Simulation summary

At the rev-vdW-DF2 on r2SCAN+rVV10 geometries level, one Zr atom on free-standing monolayer 1H-MoSe2 with O in place of one Se of the upper face (remark: not checked against measurements; the top is a crossing of two electronic states; a trap on the path costs more to leave; from below, a trap on the path costs more to leave; the highest hop lies on one face, not in the crossing) shows an E_a for penetration of the sheet from above, from the landing site of 1.41 eV and a penetration barrier from below, relative to the landing site of 0.11 eV. According to r2SCAN+rVV10, one C atom on free-standing graphene with a divacancy rebuilt as three pentagons and three heptagons (remark: r2SCAN+rVV10 missed the one such barrier measured; bonds of the sheet break open; may not be converged; only between two bound sites, not for getting free; leaving the opening costs more; changing places with one of the sheet's atoms may be far easier) has an activation energy for crossing the sheet from the site where it lands of 0.36 eV. At the r2SCAN+rVV10 level, one Sc atom on free-standing monolayer 1H-WSe2 with two neighbouring Se vacancies in the upper face (remark: not checked against measurements) shows an E_a for penetration of the sheet from above, from the landing site of 3.41 eV and a penetration barrier from below, relative to the landing site of 0.98 eV. At the rev-vdW-DF2 on r2SCAN+rVV10 geometries level, one Li atom on free-standing pristine monolayer 1H-WSe2, at 6% biaxial tension (remark: not checked against measurements) shows a permeation barrier across the sheet, referenced to the landing site of 2.39 eV. According to rev-vdW-DF2 on r2SCAN+rVV10 geometries, one Br atom on free-standing graphene with a four-atom hole (one C and its three neighbours) (remark: r2SCAN+rVV10 missed the one such barrier measured; bonds of the sheet break open; partly strain, at r2SCAN+rVV10's lattice constant) has an activation energy for crossing the sheet from the site where it lands of 1.23 eV, an energy at the translocation transition state referenced to the gas-phase atom of -0.15 eV, an energy at the penetration saddle point, ½ Br2 reference of 1.08 eV and a TS energy for passing through the layer relative to the pristine-layer adatom of 0.71 eV. At the HSE06-D3(BJ) on r2SCAN+rVV10 geometries level, one Br atom on free-standing monolayer h-BN with a four-atom hole (one N and its three neighbours) whose 6 rim atoms each carry one H (remark: r2SCAN+rVV10 missed the one such barrier measured; the atom probably desorbs more easily than it passes; partly strain, at r2SCAN+rVV10's lattice constant) shows an activation energy for crossing the sheet from the site where it lands of 1.85 eV and a permeation barrier from the most stable adsorption site of 1.89 eV. According to HSE06-D3(BJ) on r2SCAN+rVV10 geometries, one H guest atom on free-standing monolayer 1H-WSe2 with a top-and-bottom pair of V_Se (closest possible) (remark: r2SCAN+rVV10 missed the one such barrier measured; only between two bound sites, not for getting free; partly strain, at r2SCAN+rVV10's lattice constant) has an activation energy for crossing the sheet from the site where it lands of 0.51 eV. According to HSE06-D3(BJ) on r2SCAN+rVV10 geometries, one Cl atom on defective freestanding ML 1H-WS2 (single S vacancy in the top plane) (remark: r2SCAN+rVV10 missed the one such barrier measured; bonds of the sheet break open; the atom probably desorbs more easily than it passes; partly strain, at r2SCAN+rVV10's lattice constant) has a permeation barrier from above, referenced to the landing site of 8.16 eV and a barrier to pass through the sheet from where it lands, from below of 5.88 eV. At the RPBE on r2SCAN+rVV10 geometries level, h-BN monolayer, free-standing, with a 21.8° tilt grain boundary of 5- and 7-membered rings with like-atom N-N bonds, and one Nb atom (remark: not checked against measurements; a trap on the path costs more to leave; from below, a trap on the path costs more to leave; the highest hop lies on one face, not in the crossing) shows an E_a for penetration of the sheet from above, from the landing site of 0.99 eV and a penetration barrier from below, relative to the landing site of 1.06 eV. At the HSE06+rVV10 on r2SCAN+rVV10 geometries level, single Sr atom on freestanding 1T-TiS2 monolayer with one S vacancy in the top S layer (remark: not checked against measurements) shows an E_a for penetration of the sheet from above, from the landing site of 2.86 eV and a penetration barrier from below, relative to the landing site of 3.04 eV. According to r2SCAN+rVV10, Mg adatom on free-standing 1T-phase PtSe2 monolayer with a single Pt monovacancy (remark: not checked against measurements; may not be converged; a trap on the path costs more to leave; from below, a trap on the path costs more to leave; leaving the opening costs more) has a penetration barrier from below, relative to the landing site of 1.36 eV. According to RPBE-D3(0) on r2SCAN+rVV10 geometries, Se/1H-MoS2 (one Se atom, pristine free-standing monolayer) (remark: r2SCAN+rVV10 missed the one such barrier measured; bonds of the sheet break open; the guest pulls one of the sheet's atoms from its place; the atom probably desorbs more easily than it passes; partly strain, at r2SCAN+rVV10's lattice constant) has an activation energy for crossing the sheet from the site where it lands of 6.68 eV. At the HSE06+rVV10 on r2SCAN+rVV10 geometries level, one V atom on free-standing monolayer 1T-PtSe2 with one Pt vacancy (remark: not checked against measurements; the top is a crossing of two electronic states; a trap on the path costs more to leave; from below, a trap on the path costs more to leave; assumes that the spin changes freely; leaving the opening costs more) shows an E_a for penetration of the sheet from above, from the landing site of 0.22 eV and a penetration barrier from below, relative to the landing site of 1.67 eV. According to rev-vdW-DF2 on r2SCAN+rVV10 geometries, one B atom on free-standing monolayer h-BN with a four-atom hole (one B and its three neighbours) (remark: r2SCAN+rVV10 missed the one such barrier measured; bonds of the sheet break open; only between two bound sites, not for getting free; leaving the opening costs more; changing places with one of the sheet's atoms may be far easier; partly strain, at r2SCAN+rVV10's lattice constant) has an activation energy for crossing the sheet from the site where it lands of 0.39 eV. According to rev-vdW-DF2 on r2SCAN+rVV10 geometries, one Zr atom on free-standing monolayer 1H-MoS2 with a 21.8° tilt boundary of pentagons and heptagons, with Mo-Mo bonds (remark: not checked against measurements; assumes that the spin changes freely; leaving the opening costs more) has a permeation barrier across the sheet, referenced to the landing site of 2.09 eV. According to HSE06-D3(BJ) on r2SCAN+rVV10 geometries, one O atom on free-standing graphene with a single C vacancy whose 3 rim atoms are replaced by N (remark: r2SCAN+rVV10 missed the one such barrier measured; bonds of the sheet break open; partly strain, at r2SCAN+rVV10's lattice constant) has an activation energy for crossing the sheet from the site where it lands of 2.49 eV, an energy at the translocation transition state referenced to the gas-phase atom of -0.19 eV, an energy at the penetration saddle point, ½ O2 reference of 2.49 eV and a TS energy for passing through the layer relative to the pristine-layer adatom of 1.41 eV. At the HSE06+rVV10 on r2SCAN+rVV10 geometries level, one Li atom adsorbed on a freestanding 1H-MoS2 monolayer bearing one upper-surface V_S, at 6% biaxial tension (remark: not checked against measurements) shows an E_a for penetration of the sheet from above, from the landing site of 1.08 eV and a penetration barrier from below, relative to the landing site of 1.43 eV. According to rev-vdW-DF2 on r2SCAN+rVV10 geometries, one Na atom adsorbed on a freestanding 1H-MoS2 monolayer bearing one upper-surface V_S, at 6% biaxial tension (remark: not checked against measurements) has an E_a for penetration of the sheet from above, from the landing site of 3.64 eV and a penetration barrier from below, relative to the landing site of 3.50 eV. At the HSE06+rVV10 on r2SCAN+rVV10 geometries level, single Cd atom on freestanding 1T-HfS2 monolayer with two S vacancies at nearest sites on opposite faces (remark: not checked against measurements) shows a permeation barrier across the sheet, referenced to the landing site of 2.04 eV. According to rev-vdW-DF2 on r2SCAN+rVV10 geometries, one Cs atom on defect-free freestanding single-layer InSe (remark: not checked against measurements) has a permeation barrier across the sheet, referenced to the landing site of 3.00 eV. According to RPBE on r2SCAN+rVV10 geometries, Au single atom on free-standing 1L 1H-MoS2 with an opposite-face S divacancy at minimum separation, at 6% biaxial tensile strain (remark: not checked against measurements; leaving the opening costs more) has a permeation barrier across the sheet, referenced to the landing site of 0.30 eV. At the RPBE on r2SCAN+rVV10 geometries level, single Mg atom on free-standing monolayer 1H-MoTe2 with a single Mo vacancy (remark: not checked against measurements; leaving the opening costs more) shows a permeation barrier across the sheet, referenced to the landing site of 0.00 eV. According to rev-vdW-DF2 on r2SCAN+rVV10 geometries, single Zr atom on freestanding 1T-ZrS2 monolayer with one S vacancy in the top S layer (remark: not checked against measurements; a trap on the path costs more to leave) has an E_a for penetration of the sheet from above, from the landing site of 1.08 eV and a penetration barrier from below, relative to the landing site of 1.77 eV. At the HSE06-D3(BJ) on r2SCAN+rVV10 geometries level, one S atom on unsupported pristine single-layer graphene (remark: r2SCAN+rVV10 missed the one such barrier measured; bonds of the sheet break open; the atom probably desorbs more easily than it passes; partly strain, at r2SCAN+rVV10's lattice constant) shows an activation energy for crossing the sheet from the site where it lands of 9.85 eV. According to HSE06+rVV10 on r2SCAN+rVV10 geometries, one Pb atom on free-standing monolayer 1H-MoTe2 with two Te vacancies, one in each face and as close as they can be (remark: not checked against measurements; leaving the opening costs more) has a permeation barrier across the sheet, referenced to the landing site of 0.85 eV. According to r2SCAN+rVV10, single Ca atom on freestanding monolayer 1H-WSe2 with an O_Se substitutional defect in the upper face (remark: not checked against measurements; assumes that the spin changes freely) has an E_a for penetration of the sheet from above, from the landing site of 4.59 eV and a penetration barrier from below, relative to the landing site of 3.56 eV. According to rev-vdW-DF2 on r2SCAN+rVV10 geometries, single Sr atom on free-standing monolayer 1H-MoSe2 with a single Mo vacancy (remark: not checked against measurements; a trap on the path costs more to leave; leaving the opening costs more) has a permeation barrier across the sheet, referenced to the landing site of 0.88 eV. At the rev-vdW-DF2 on r2SCAN+rVV10 geometries level, one Cs atom on free-standing monolayer 1H-MoTe2 with one Mo vacancy (remark: not checked against measurements; assumes that the spin changes freely) shows a permeation barrier across the sheet, referenced to the landing site of 4.01 eV.